Relaxed structures from a DFT study of Mn on In's site at the P core of the Lomer edge dislocation in InP (F-43m)

They can include metastable forms and reference structures, such as a clean host or a free molecule. Learned potentials proposed many of the starting structures, and made any amorphous part.

The defect in the dipole's cell (In279MnP280, charge -2, net moment 5.5 μB), relaxed in r2SCAN:
560
Lattice="20.6708 -20.9767 -2.0937 20.6722 20.9767 2.0832 0 0 16.707" pbc="T T T"
In 20.7 -18.76 -0.006
P 22.861 -17.258 -0.006
P 18.731 -17.203 -0.005
In 21.262 -12.772 -0.006
In 25.396 -12.804 -0.007
In 17.201 -12.649 -0.006
In 13.118 -12.465 -0.015
P 27.553 -11.351 -0.008
P 23.347 -11.261 -0.006
P 19.278 -11.204 -0.005
P 11.019 -11.095 -0.002
P 15.22 -11.107 -0.007
In 8.95 -6.919 -0.002
In 13.093 -6.918 -0.004
In 17.189 -6.834 -0.004
In 21.205 -6.739 -0.005
In 25.366 -6.729 -0.007
In 29.589 -6.65 -0.008
In 33.796 -6.651 -0.008
P 11.021 -5.536 -0.003
P 6.932 -5.434 -0.002
P 15.111 -5.435 -0.003
P 19.126 -5.23 -0.004
P 23.24 -5.224 -0.006
P 27.42 -5.171 -0.009
P 35.968 -5.175 -0.009
P 31.693 -5.063 -0.009
In 9.653 -1.226 -0.003
In 12.393 -1.226 -0.003
In 1.567 -0.763 -0.001
In 5.725 -0.845 -0.002
In 16.322 -0.845 -0.004
In 20.483 -0.762 -0.006
In 24.704 -0.721 -0.009
In 38.695 -0.729 -0.012
In 29.008 -0.606 -0.001
In 34.411 -0.638 -0.006
In 29.922 2.741 2.038
P 20.231 -20.206 2.083
In 23.124 -15.783 2.082
In 19.003 -15.739 2.083
P 25.281 -14.313 2.081
P 21.113 -14.246 2.083
P 17.113 -14.081 2.083
In 19.295 -9.756 2.083
In 23.367 -9.757 2.082
In 27.551 -9.798 2.08
In 11.022 -9.694 2.085
In 15.213 -9.702 2.081
P 8.922 -8.323 2.087
P 13.121 -8.323 2.085
P 17.267 -8.259 2.083
P 25.454 -8.254 2.081
P 21.313 -8.22 2.083
P 29.621 -8.211 2.08
In 11.022 -4.128 2.086
In 7.063 -4.016 2.086
In 14.982 -4.016 2.085
In 18.901 -3.765 2.084
In 23.024 -3.734 2.082
In 27.273 -3.653 2.08
In 36.116 -3.658 2.08
In 31.689 -3.508 2.083
P 9.072 -2.577 2.086
P 12.973 -2.578 2.086
P 5.255 -2.279 2.087
P 16.791 -2.28 2.084
P 20.882 -2.22 2.083
P 25.05 -2.203 2.08
P 38.34 -2.204 2.077
P 29.367 -2.11 2.08
P 34.022 -2.115 2.081
In 8.507 2.009 2.087
In 13.541 2.008 2.085
In 4.213 2.184 2.088
In 17.837 2.184 2.084
In 22.022 2.217 2.082
In 26.116 2.258 2.073
In 37.283 2.256 2.076
In 33.46 2.755 2.068
P 11.024 3.207 2.086
P 6.461 3.611 2.087
P 15.586 3.611 2.085
P 19.858 3.718 2.084
P 23.99 3.774 2.08
P 27.821 4.078 2.07
P 35.571 4.072 2.077
P 31.688 4.476 2.064
In 8.945 8.01 2.086
In 13.101 8.009 2.085
In 17.321 8.172 2.085
In 21.456 8.204 2.083
In 25.515 8.323 2.077
In 29.586 8.519 2.074
P 11.023 9.603 2.086
P 15.163 9.625 2.085
P 19.369 9.715 2.084
P 23.438 9.773 2.083
P 27.487 9.878 2.083
In 25.527 14.143 2.082
In 17.353 14.243 2.085
In 21.512 14.236 2.084
P 23.59 15.748 2.083
P 19.478 15.752 2.084
In 20.701 -18.761 4.171
P 22.861 -17.258 4.17
P 18.732 -17.202 4.172
In 21.264 -12.771 4.171
In 25.397 -12.804 4.17
In 17.204 -12.648 4.172
In 13.126 -12.455 4.173
P 27.554 -11.351 4.169
P 23.349 -11.26 4.17
P 19.281 -11.203 4.172
P 11.021 -11.095 4.174
P 15.227 -11.1 4.173
In 8.95 -6.918 4.175
In 13.094 -6.918 4.173
In 17.188 -6.837 4.173
In 21.205 -6.74 4.171
In 25.364 -6.732 4.17
In 29.588 -6.654 4.169
In 33.798 -6.654 4.169
P 11.022 -5.536 4.174
P 6.933 -5.434 4.175
P 15.112 -5.434 4.173
P 19.125 -5.231 4.172
P 23.239 -5.224 4.17
P 27.419 -5.174 4.169
P 35.969 -5.176 4.168
P 31.694 -5.069 4.169
In 9.653 -1.225 4.174
In 12.393 -1.226 4.174
In 1.567 -0.764 4.176
In 5.725 -0.846 4.175
In 16.322 -0.846 4.173
In 20.482 -0.764 4.171
In 24.697 -0.73 4.169
In 38.696 -0.731 4.166
In 28.972 -0.642 4.167
In 34.417 -0.644 4.167
P 7.937 0.617 4.175
P 14.11 0.616 4.174
P 3.756 0.738 4.176
P 18.291 0.737 4.172
P 22.487 0.77 4.171
P 26.7 0.838 4.169
P 36.691 0.836 4.167
P 30.572 1.388 4.163
P 32.806 1.38 4.166
In 11.024 4.803 4.174
In 6.655 5.105 4.175
In 15.392 5.104 4.173
In 19.596 5.192 4.172
In 23.718 5.235 4.168
In 27.703 5.498 4.16
In 35.684 5.503 4.164
In 31.69 5.813 4.157
P 8.922 6.442 4.175
P 13.125 6.441 4.174
P 17.438 6.663 4.173
P 21.606 6.729 4.171
P 25.604 6.896 4.17
P 29.59 7.136 4.169
P 33.793 7.134 4.166
In 11.023 11.169 4.174
In 15.166 11.177 4.174
In 19.351 11.218 4.173
In 23.421 11.219 4.171
In 27.499 11.28 4.17
P 17.263 12.72 4.173
P 25.445 12.723 4.171
P 13.096 12.765 4.173
P 21.403 12.756 4.172
In 19.696 17.241 4.172
In 23.816 17.213 4.171
P 21.835 18.758 4.171
P 20.232 -20.206 6.26
In 23.124 -15.783 6.259
In 19.003 -15.739 6.261
P 25.281 -14.313 6.258
P 21.113 -14.246 6.26
P 17.114 -14.081 6.26
In 19.295 -9.756 6.261
In 23.367 -9.757 6.259
In 27.55 -9.799 6.258
In 11.022 -9.694 6.263
In 15.213 -9.701 6.265
P 8.922 -8.323 6.263
P 13.121 -8.323 6.262
P 17.267 -8.258 6.262
P 25.453 -8.256 6.259
P 21.313 -8.22 6.26
P 29.62 -8.213 6.257
In 11.022 -4.128 6.263
In 7.063 -4.016 6.263
In 14.982 -4.016 6.262
In 18.901 -3.765 6.26
In 23.022 -3.735 6.259
In 27.27 -3.657 6.258
In 36.117 -3.658 6.256
In 31.691 -3.51 6.257
P 9.072 -2.577 6.263
P 12.972 -2.578 6.263
P 5.255 -2.279 6.264
P 16.79 -2.28 6.261
P 20.882 -2.22 6.26
P 25.048 -2.204 6.26
P 38.34 -2.205 6.255
P 29.365 -2.109 6.258
P 34.021 -2.111 6.257
In 8.507 2.009 6.263
In 13.541 2.008 6.262
In 4.213 2.183 6.265
In 17.836 2.183 6.261
In 22.02 2.215 6.26
In 26.108 2.254 6.259
In 37.286 2.255 6.255
In 29.917 2.757 6.259
In 33.464 2.756 6.256
P 11.024 3.207 6.263
P 6.461 3.611 6.264
P 15.586 3.611 6.262
P 19.858 3.718 6.261
P 23.988 3.774 6.26
P 27.812 4.078 6.259
P 35.574 4.072 6.256
P 31.692 4.476 6.257
In 8.945 8.01 6.263
In 13.101 8.009 6.262
In 17.321 8.172 6.262
In 21.456 8.203 6.26
In 25.513 8.325 6.259
In 29.586 8.522 6.258
P 11.023 9.603 6.262
P 15.164 9.625 6.262
P 19.37 9.714 6.261
P 23.437 9.774 6.26
P 27.487 9.878 6.259
In 25.527 14.144 6.259
In 17.354 14.243 6.262
In 21.513 14.236 6.26
P 23.589 15.749 6.259
P 19.478 15.752 6.261
In 20.701 -18.76 8.348
P 22.861 -17.258 8.347
P 18.732 -17.203 8.349
In 21.262 -12.771 8.349
In 25.396 -12.804 8.347
P 27.553 -11.352 8.347
P 23.347 -11.261 8.348
P 19.278 -11.204 8.349
In 17.189 -6.834 8.349
In 21.205 -6.739 8.348
In 25.364 -6.732 8.347
In 29.588 -6.654 8.346
In 33.798 -6.654 8.345
P 19.126 -5.229 8.349
P 23.239 -5.224 8.348
P 27.419 -5.174 8.348
P 35.969 -5.177 8.344
P 31.694 -5.069 8.345
In 16.322 -0.846 8.35
In 20.481 -0.764 8.349
In 38.696 -0.732 8.344
In 28.972 -0.642 8.348
In 34.417 -0.644 8.346
P 18.291 0.737 8.349
P 22.487 0.77 8.349
P 26.7 0.838 8.35
P 36.691 0.836 8.344
P 32.807 1.38 8.347
In 35.685 5.503 8.347
P 21.606 6.729 8.349
P 25.604 6.896 8.349
P 29.59 7.136 8.347
P 33.793 7.134 8.346
In 19.351 11.217 8.349
In 23.422 11.219 8.349
In 27.499 11.28 8.348
P 17.264 12.72 8.35
P 25.445 12.723 8.347
P 21.403 12.756 8.349
In 19.697 17.24 8.349
In 23.817 17.213 8.348
P 21.835 18.758 8.348
In 17.201 -12.649 8.351
In 13.118 -12.464 8.36
P 11.02 -11.095 8.35
P 15.22 -11.107 8.353
In 8.95 -6.919 8.352
In 13.093 -6.918 8.351
P 11.021 -5.536 8.351
P 6.932 -5.434 8.352
P 15.111 -5.435 8.35
In 9.653 -1.226 8.351
In 12.393 -1.226 8.351
In 1.567 -0.764 8.354
In 5.725 -0.846 8.352
In 24.697 -0.73 8.351
P 7.937 0.617 8.352
P 14.109 0.616 8.351
P 3.756 0.738 8.353
P 30.573 1.387 8.353
In 11.024 4.803 8.351
In 6.655 5.105 8.352
In 15.392 5.104 8.35
In 19.596 5.192 8.35
In 23.717 5.235 8.352
In 27.703 5.498 8.359
In 31.69 5.814 8.357
P 8.922 6.442 8.351
P 13.125 6.441 8.351
P 17.437 6.663 8.35
In 11.023 11.168 8.351
In 15.166 11.176 8.351
P 13.096 12.764 8.351
P 20.231 -20.206 10.436
In 23.121 -15.784 10.437
In 18.998 -15.74 10.439
P 25.279 -14.313 10.435
P 21.11 -14.247 10.437
P 17.109 -14.083 10.438
In 19.295 -9.756 10.437
In 23.367 -9.756 10.436
In 27.551 -9.798 10.435
In 11.021 -9.696 10.441
In 15.215 -9.698 10.438
P 8.921 -8.324 10.44
P 13.12 -8.324 10.439
P 17.269 -8.256 10.438
P 25.454 -8.254 10.436
P 21.313 -8.22 10.437
P 29.62 -8.211 10.435
In 11.022 -4.129 10.44
In 7.063 -4.016 10.44
In 14.982 -4.017 10.439
In 18.901 -3.764 10.438
In 23.024 -3.733 10.437
In 27.273 -3.653 10.437
In 36.116 -3.658 10.432
In 31.688 -3.508 10.432
P 9.072 -2.577 10.439
P 12.972 -2.578 10.439
P 5.255 -2.279 10.441
P 16.79 -2.28 10.438
P 20.882 -2.22 10.438
P 25.05 -2.203 10.44
P 38.34 -2.205 10.433
P 29.367 -2.11 10.435
P 34.022 -2.115 10.432
In 8.507 2.009 10.44
In 13.541 2.008 10.439
In 4.213 2.184 10.441
In 17.837 2.184 10.438
In 22.022 2.217 10.439
In 26.116 2.258 10.446
In 37.284 2.256 10.434
In 33.461 2.755 10.444
P 11.024 3.207 10.44
P 6.461 3.611 10.441
P 15.586 3.611 10.439
P 19.858 3.718 10.439
P 23.99 3.774 10.44
P 27.822 4.078 10.449
P 35.572 4.072 10.434
P 31.69 4.475 10.449
In 8.945 8.009 10.44
In 13.101 8.009 10.439
In 17.321 8.172 10.439
In 21.456 8.204 10.438
In 25.515 8.323 10.442
In 29.586 8.52 10.441
P 11.023 9.603 10.44
P 15.163 9.624 10.439
P 19.369 9.715 10.438
P 23.438 9.773 10.437
P 27.487 9.878 10.435
In 25.527 14.143 10.436
In 17.354 14.242 10.438
In 21.512 14.236 10.437
P 23.59 15.749 10.436
P 19.478 15.752 10.438
In 29.923 2.742 10.475
In 20.686 -18.758 12.525
P 22.853 -17.259 12.524
P 18.711 -17.204 12.525
In 21.263 -12.771 12.525
In 25.397 -12.804 12.524
In 17.202 -12.649 12.526
In 13.126 -12.457 12.527
P 27.553 -11.351 12.523
P 23.348 -11.261 12.525
P 19.28 -11.203 12.525
P 11.019 -11.097 12.528
P 15.226 -11.1 12.526
In 8.95 -6.919 12.528
In 13.093 -6.919 12.527
In 17.189 -6.834 12.526
In 21.205 -6.739 12.525
In 25.366 -6.729 12.525
In 33.796 -6.651 12.523
In 29.589 -6.65 12.523
P 11.021 -5.537 12.528
P 6.932 -5.434 12.529
P 15.111 -5.435 12.527
P 19.126 -5.23 12.526
P 23.239 -5.224 12.525
P 27.421 -5.171 12.526
P 35.968 -5.175 12.522
P 31.693 -5.063 12.524
In 9.653 -1.226 12.528
In 12.393 -1.226 12.528
In 1.567 -0.763 12.531
In 5.725 -0.845 12.529
In 16.322 -0.845 12.527
In 20.482 -0.762 12.527
In 24.704 -0.721 12.529
In 38.695 -0.729 12.522
In 29.005 -0.61 12.518
In 34.414 -0.641 12.519
P 7.937 0.617 12.528
P 14.109 0.616 12.527
P 3.755 0.738 12.53
P 18.291 0.738 12.526
P 22.488 0.77 12.526
P 26.707 0.838 12.529
P 36.689 0.835 12.52
P 32.803 1.368 12.518
In 11.023 4.803 12.528
In 6.654 5.104 12.529
In 15.392 5.104 12.527
In 19.597 5.192 12.528
In 23.721 5.239 12.532
In 35.678 5.502 12.528
P 8.921 6.441 12.528
P 13.125 6.441 12.528
P 17.438 6.663 12.527
P 21.607 6.73 12.526
P 25.611 6.892 12.526
P 29.59 7.131 12.521
P 33.778 7.12 12.529
In 11.022 11.17 12.528
In 15.165 11.177 12.528
In 19.35 11.218 12.526
In 23.421 11.219 12.525
In 27.498 11.278 12.525
P 17.263 12.721 12.527
P 25.445 12.722 12.524
P 13.096 12.765 12.529
P 21.403 12.756 12.525
In 19.696 17.241 12.526
In 23.817 17.213 12.525
P 21.835 18.758 12.526
P 30.573 1.419 12.579
In 27.707 5.479 12.572
In 31.68 5.783 12.578
P 20.231 -20.206 14.613
In 23.121 -15.784 14.612
In 18.998 -15.74 14.612
P 25.279 -14.313 14.612
P 21.11 -14.247 14.613
P 17.109 -14.083 14.613
In 19.295 -9.756 14.614
In 23.367 -9.756 14.613
In 27.551 -9.798 14.611
In 11.021 -9.696 14.614
In 15.214 -9.698 14.615
P 8.921 -8.324 14.617
P 13.12 -8.324 14.615
P 17.269 -8.256 14.615
P 25.454 -8.254 14.612
P 21.313 -8.22 14.613
P 29.621 -8.21 14.611
In 11.022 -4.129 14.616
In 7.063 -4.017 14.617
In 14.982 -4.017 14.615
In 18.901 -3.764 14.614
In 23.025 -3.733 14.613
In 36.113 -3.655 14.61
In 27.281 -3.644 14.612
In 31.682 -3.498 14.611
P 9.072 -2.578 14.616
P 12.972 -2.579 14.616
P 5.255 -2.279 14.617
P 16.79 -2.28 14.615
P 20.883 -2.22 14.614
P 25.05 -2.204 14.613
P 38.339 -2.205 14.609
P 29.367 -2.096 14.612
P 34.021 -2.11 14.611
In 8.505 2.009 14.617
In 13.542 2.009 14.616
In 4.207 2.184 14.618
In 17.841 2.185 14.614
In 22.037 2.221 14.614
In 26.183 2.307 14.614
In 37.249 2.265 14.61
Mn 29.895 2.643 14.607
In 33.381 2.779 14.609
P 11.023 3.206 14.616
P 6.458 3.611 14.617
P 15.588 3.611 14.615
P 19.865 3.717 14.615
P 24.008 3.774 14.614
P 27.965 4.036 14.612
P 35.521 4.068 14.609
P 31.5 4.377 14.609
In 8.945 8.01 14.617
In 13.101 8.009 14.616
In 17.32 8.172 14.615
In 21.455 8.204 14.614
In 25.511 8.323 14.613
In 29.584 8.514 14.611
P 11.023 9.604 14.616
P 15.163 9.625 14.616
P 19.368 9.715 14.614
P 23.436 9.774 14.613
P 27.486 9.877 14.612
In 25.527 14.143 14.612
In 17.353 14.243 14.615
In 21.512 14.236 14.614
P 23.59 15.748 14.613
P 19.478 15.752 14.614
P 30.573 1.423 16.637
In 31.679 5.781 16.641
P 7.937 0.617 16.705
P 14.109 0.616 16.704
P 3.755 0.738 16.707
P 18.292 0.737 16.702
P 22.488 0.77 16.702
P 26.706 0.838 16.697
P 36.69 0.834 16.698
P 32.802 1.371 16.7
In 11.023 4.803 16.704
In 6.654 5.105 16.705
In 15.392 5.104 16.703
In 19.597 5.192 16.702
In 23.721 5.239 16.695
In 27.707 5.478 16.654
In 35.678 5.502 16.691
P 8.921 6.441 16.705
P 13.125 6.441 16.704
P 17.438 6.663 16.703
P 21.606 6.73 16.702
P 25.612 6.892 16.7
P 29.59 7.131 16.702
P 33.777 7.12 16.69
In 11.022 11.17 16.705
In 15.165 11.178 16.704
In 19.35 11.218 16.703
In 23.421 11.22 16.702
In 27.499 11.278 16.699
P 17.263 12.721 16.704
P 25.445 12.722 16.701
P 13.095 12.766 16.704
P 21.403 12.756 16.702
In 19.696 17.24 16.703
In 23.817 17.212 16.701
P 21.835 18.758 16.702
